Calculated properties

SrCoGaO6 (P312) | r²SCAN (remark: doubtful: two programs disagree under PBEsol) | density of states within about 0.4 eV of the Fermi level: 0.523 states/eV per atom | spin polarisation near the Fermi level: -99.82 %
B7N5P2 (R3m) | WC | density of states within about 0.4 eV of the Fermi level: 0.054 states/eV per atom